Calculated properties

* Na₂TlSbI₆ (space group R3), Pb at the Na position (site 1 of 2), 1 in 8: DFT-PBEsol (remark: doubtful: the moment doesn't fit the electron count, so bands are partly filled on this k-mesh) theoretical widest gap near the Fermi level 1.581 eV, theoretical gap between filled and empty levels 0.000 eV